DFT results

When the Se-for-N substitution at a threefold N bonded to three Ga, close to the interface between SiO2 and the polar faces of GaN (at a depth of 1.1 Å in GaN, measured from interface 2 between its N face (000-1) and SiO2) is calculated with TASK (remark: one site in one model; one charge is only metastable; the same calculation in HSE06 missed its lab check), the +1/0 trap level above the GaN valence band edge is -0.13 eV.